{"formula": "ilmenite-type ZnSnO3", "sg": "R-3", "case": "(0001) surface, 4.7 Å film", "xc": "SevenNet-l3i5 (machine-learned potential)", "surface formation energy [J/m²]": 0.3}
{"formula": "Co₂FeSi", "sg": "Fm-3m, cubic", "case": "(110) surface, 4.0 Å thick film", "xc": "GGA-PBE", "surface formation energy [J/m²]": 2.0}
{"formula": "In₃Ga₂Sb₅", "sg": "C2, monoclinic", "case": "(100) surface, 15.1 Å thick film", "xc": "GGA-PBE", "remark": "doubtful: it includes the strain energy of another functional's geometry", "surface formation energy [J/m²]": 0.5}
{"formula": "HfNF", "sg": "F-43m, cubic", "case": "(110) surface, 16.3 Å thick film", "xc": "PW91", "remark": "doubtful: it includes the strain energy of another functional's geometry", "surface formation energy [J/m²]": 1.0}
{"formula": "Mg2Cd3SeTe4", "sg": "Cm", "case": "(010) surface, 9.2 Å film", "xc": "SevenNet-l3i5 (machine-learned potential)", "surface formation energy [J/m²]": 0.2}
{"formula": "CdSb", "sg": "Pbca, orthorhombic", "case": "(001) surface, 4.3 Å thick film", "xc": "GGA-PBEsol", "surface formation energy [J/m²]": 0.4}
{"formula": "delta-FeSe", "case": "(11-20) surface, 5.7 Å thick film", "xc": "GGA-PBE", "surface formation energy [J/m²]": 0.6}
{"formula": "Na₃Bi", "sg": "Fm-3m, cubic", "case": "(110) surface, 10.8 Å thick film", "xc": "r²SCAN", "surface formation energy [J/m²]": 0.4}
{"formula": "Al6P4SbAs", "sg": "Cm", "case": "(010) surface, 17.9 Å film", "xc": "GGA-PBEsol", "surface formation energy [J/m²]": 1.0}
{"formula": "TaWMo₃", "sg": "Cm, monoclinic", "case": "(010) surface, 4.5 Å thick film", "xc": "r²SCAN", "remark": "doubtful: it includes the strain energy of another functional's geometry", "surface formation energy [J/m²]": 3.1}
{"formula": "Ag₂Al₃", "sg": "C2/m, monoclinic", "case": "(001) surface, 10.0 Å thick film", "xc": "RPBE", "remark": "doubtful: it includes the strain energy of another functional's geometry", "surface formation energy [J/m²]": 0.9}
{"formula": "gamma-MoNi₃", "case": "(100) surface, 8.3 Å thick film", "xc": "PET-OMat-S (machine-learned potential)", "surface formation energy [J/m²]": 2.4}
{"formula": "TlYS₂", "sg": "R-3m, rhombohedral", "case": "(11-20) surface, 7.9 Å thick film", "xc": "LDA (VWN)", "remark": "doubtful: it includes the strain energy of another functional's geometry", "surface formation energy [J/m²]": 0.8}
{"formula": "PtAu", "sg": "P-6m2", "case": "(11-20) surface, 5.6 Å film", "xc": "GGA-PBEsol", "surface formation energy [J/m²]": 1.7}
{"formula": "TaNbN₂", "sg": "P-6m2, hexagonal", "case": "(11-20) surface, 7.3 Å thick film", "xc": "DFT-LDA", "remark": "doubtful: it includes the strain energy of another functional's geometry", "surface formation energy [J/m²]": 3.8}
{"formula": "VMoCo2Si2", "sg": "Pmn21", "case": "(100) surface, 3.5 Å film", "xc": "PET-OMat-S (machine-learned potential)", "surface formation energy [J/m²]": 2.6}